{"formula": "O₇PbTi₃", "sg": "P2₁/m", "case": "Ge_Pb defect, site fraction 1/4", "xc": "PET-OMat-S (machine-learned potential)", "ΔE_sub [eV]": 0.49}
{"formula": "Sb₂SeTe₂", "sg": "P-1", "case": "Cl_Se defect (6-fold site), site fraction 1/6", "xc": "HSE06+D3(BJ)", "ΔE_sub [eV]": 0.07}
{"formula": "HfMoSe₈Sn₂", "case": "Ga_Sn defect in a sheet, site fraction 1/6", "xc": "PET-MAD-S 1.6 (machine-learned potential)", "remark": "doubtful: the cell's symmetry or starting geometry may have kept it from a lower structure", "ΔE_sub [eV]": 0.08}
{"formula": "MgTe₇Zn₆", "sg": "R3m", "case": "Ga_Zn defect (site 5 of 6), site fraction 1/18", "xc": "vdW-DF-cx", "remark": "doubtful: it includes the strain energy of another functional's geometry", "ΔE_sub [eV]": 1.03}